Simulation summary

Hf2YN3 [#164], compare: mixture by DFT-PBEsol -> electronic band gap from the PBE functional revised for solids (PBEsol) 0.00 eV
IrGa3 [P42/mnm], compare: mixture by DFT-PBEsol -> electronic band gap from the PBE functional revised for solids (PBEsol) 0.00 eV